P on N's site next to a vacancy of N in wurtzite GaN in P63mc (charge -1, Cs symmetry, local vibrational mode: the highest of 3, mainly a stretch of Ga-P, in a phonon gap) was studied in r²SCAN, where its kinetic energy distribution (KED) fraction for the P atom in the defect equals 0.73, its fraction of the mode's kinetic energy on a Ga atom 2.22 Å from the defect's P atom equals 0.18, its fraction of the mode's kinetic energy on a Ga atom 2.29 Å from the defect's P atom equals 0.02 and its angle between the c axis and the displacement of the defect P atom equals 59 degrees.